Simulation summary

PBEsol predicts that Zn3HgCd2Se6 (P3m1) has a bulk modulus B0 of 56 GPa. PET-MAD-S 1.6 (machine-learned potential) gives Sn5STe4 (R-3m) a bulk modulus B0 of 40 GPa. SevenNet-l3i5 (machine-learned potential) predicts that Y3Pd2Ga (P4/mmm) has a bulk modulus B0 of 83 GPa. PBEsol gives Rh3ZrGe2 (P6_3/mmc) a bulk modulus B0 of 207 GPa. PBEsol gives Sn2Mg2Ca2Ba (R-3m) a bulk modulus B0 of 33 GPa. MACE-MPA-0 (machine-learned potential) predicts that Cu4FeSe4 (I-42m) has a bulk modulus B0 of 53 GPa. PBEsol gives Co5Ir2 (R-3m) a bulk modulus B0 of 258 GPa. PBEsol gives In2PdZr (P4/mmm) a bulk modulus B0 of 119 GPa.